First-principles data

1. beta-gallia, four-coordinate oxygen site: DFT-PBEsol nearest-neighbor O–Ga distance 1.87 Å, radial force constant of the shortest O–Ga pair 9.6 eV/Å², 2nd shortest O-Ga interatomic distance around O 2.02 Å, O–Ga stretching force constant for the 2nd nearest Ga atom 3.2 eV/Å², O–Ga distance (3rd to 4th nearest Ga atoms) 2.08 Å, O–Ga stretching force constant for the 3rd to 4th nearest Ga atoms 1.2 eV/Å²